Calculated properties

wurtzite aluminum antimonide, +1.6% biaxial strain parallel to (0001) by PBEsol => lattice parameter along the a axis 4.419 Å, lattice constant c 7.103 Å, theoretical density 4.111 g/cm³, average nearest-neighbour interatomic distance 2.683 Å, shortest Sb–neighbor distance in the first coordination shell 2.683 Å, longest Sb bond length in the first coordination shell 2.695 Å; vs experiment: unstrained AlSb (F-43m): density = 4.28 g/cm³
ordered Cd0.8Hg0.2Se (P6_3mc) by r2SCAN => ΔH_f -0.6 eV/atom
Cu2InO4Sc (C2/m), under uniaxial strain of +3% in the [001] direction by PBEsol => lowest zone-centre optic mode frequency (negative when imaginary) 67.37 cm⁻¹
ordered In0.75Ga0.25P0.5As0.5 (Pmm2) by LDA (remark: without LO-TO splitting) => highest-frequency Γ mode without LO–TO splitting 335 cm⁻¹
BNi6Si2 (P-62m), +1.6% biaxial strain parallel to (10-10) by LDA => electronic DOS in a window of about ±0.2 eV centered on the Fermi energy 0.435 states/eV per atom, strain energy 4.870 meV atom⁻¹, mean biaxial stress (tension positive) 4.958 GPa
gallium(III) phosphide, two-dimensional crystal by HSE06@PBE => conduction band minimum below the vacuum level 3.7 eV
tetragonal SiS2 (I-42d), -4.5% uniaxial strain along [100], other dimensions held by PBE => calculated lowest direct band-gap energy E_dir 2.986 eV
scandium tantalate (P-4m2), under 4.5 GPa pressure by LDA => calculated lowest direct band-gap energy E_dir 2.928 eV